Compound & Case & Method & Remark & Result \\
\hline
Al-doped tetragonal (P42/nmc) Hf₀.₅Zr₀.₅O₂ with Al on 6.25% of cation sites and compensating vacancies on 1.56% of O sites & epitaxial constraint: polar phase (111), biaxial strain +3%, orientation of lowest energy for this phase, 1 SQS, Hf₁₅Zr₁₅Al₂O₆₃ & r²SCAN+rVV10 & the tetragonal cell is distorted, and is tetragonal only on average & average effective coordination number of Al 4.5; average bond length lav of Al 1.863 angstrom; average effective coordination number of Hf 5.9; average bond length lav of Hf 2.099 angstrom; average effective coordination number of Zr 6.7; average bond length lav of Zr 2.159 angstrom \\
amorphous In-Ga-Zn oxide (In:Ga:Zn = 2:1:1) & Zn atom (bonded to 4 O; 2.40 Å from the defect) at interstitial H (charge +1; as a hydroxyl; nearest metals Zn at 2.4 Å, Ga at 2.5 Å, In at 2.6 Å, In at 2.7 Å and In at 2.7 Å) & r2SCAN & not checked against measurements; a learned potential made the glass; without the cell's charged background, about 0.2 eV higher per unit of positive charge; with the core hole its sign may differ & initial-state Zn 1s core-level binding energy shift relative to the Zn average in the defect-free film 0.01 eV; initial-state Zn 1s core-level binding energy shift relative to the same atom in the defect-free structure -0.09 eV \\